Computed values

calcium manganese vanadium oxide Ca2MnVO7 in Cm, monoclinic by r2SCAN+U and HSE06 → elastic constant C46 18.5 GPa
GeSbP in Pm by r2SCAN+rVV10 and r2SCAN → elastic constant C46 -1.1 GPa